## rearranged form of bare monoclinic HfO2(001), then modified (O replaced by 2 Br: 2.8 per nm²), recoil ejection of Br from the surface, kick along the outward normal to the Br atom, which has 1 Br-Hf bond to the surface and is outermost, 1.06 nm² cell at 0 K
r²SCAN molecular dynamics results
remark: not checked against measurements; the fragment may still share charge with the slab where its flight was stopped
outward kinetic energy of escaped bromine (estimated, 5.589 eV recoil): 0.01 eV